PET-OMat-S (machine-learned potential) run on PdP2 (palladium diphosphide) [C2/c], +1.5% biaxial strain in the (001) plane, other dimensions held finished: energy relative to the unstrained cell = 6.602 meV/atom, mean in-plane stress, positive in tension = 3.949 GPa
Stillinger-Weber (force field) run on Cd2 Hg1 Te3 [I-4m2], -0.8% biaxial strain in the (001) plane finished: energy relative to the unstrained cell = 0.795 meV/atom, mean in-plane stress, positive in tension = -0.475 GPa